Simulation summary

We ran HSE06 hybrid DFT on Li7O9Zr2 (Cm) and found that its computed band gap is 4.19 eV.
When LiS4ScZn2 (P3m1) is calculated with r2SCAN+rVV10, the cell volume per atom is 18.6 Å³/atom.
When CrZn3P4 (P21/c) is calculated with r2SCAN+rVV10, the net magnetization is 0.00 μB/atom.
When CuHfO5V (Pnma) is calculated with r2SCAN meta-GGA, the computed minimum direct band gap is 0.87 eV.
We ran vdW-DF3-opt2 on Al2AsMgSbSe4 (P3m1) and found that its formation enthalpy is -0.66 eV per atom.
We ran r2SCAN meta-GGA on CuZrO3 (P21) and found that its cell volume per atom is 11.2 Å³/atom.
When CoPdZn2 (I4/mmm) is calculated with r2SCAN meta-GGA, the density ρ is 9.28 g/cm^3, the energy relative to competing phases is 93 meV atom⁻¹, the E_coh per atom is 3.19 eV per atom and the Fermi-level density of states is 0.31 per eV per atom.
We ran r2SCAN+rVV10 on O7RuV2 (Cmmm) and found that its formation enthalpy is -2.08 eV per atom.
We ran r2SCAN meta-GGA on MgGe2As2 (I41/amd) and found that its formation enthalpy is -0.23 eV per atom.
We ran r2SCAN meta-GGA on LiMnOs3 (P2/c) and found that its maximum on-site magnetic moment is 3.70 μB, its magnetization is 0.00 T, its abs((N_↑ − N_↓)/(N_↑ + N_↓)) at E_F is 0.00 % and its lowest energy among non-FM spin configurations, referenced to FM is -272 meV per magnetic atom.
We ran r2SCAN meta-GGA on KNaBaSrIr6Ge6 (Pmm2) and found that its formation enthalpy is -0.57 eV per atom.
When C3Tc2V3 (I4/mmm) is calculated with r2SCAN meta-GGA, the formation enthalpy is -0.49 eV per atom.
We ran r2SCAN meta-GGA on the (100) surface of (H3O)LiSO4 (Pna21) and found that its surface energy γ is 0.15 J/m².
When Hf2W3Tc2Zn (P4/mmm) (compare: mixture) is calculated with RPBE, the V_0 (RPBE) is 17.03 Å³/atom and the RPBE formation energy is -0.172 eV per atom.
When LiMg8Mn2O15ScV3 (Cm) is calculated with r2SCAN+U, the shear elastic modulus is 110 GPa and the Young's modulus (Y) is 270 GPa.
When CoIn3Pd2 (P-3m1) is calculated with DFT (PBEsol), the shear elastic modulus is 27 GPa and the Young's modulus (Y) is 77 GPa.